* MgRh6As4 (P-6m2), Pt substituting for Rh (4-fold site), 1 in 18: PET-OMat-S (machine-learned potential) substitution energy 0.4 eV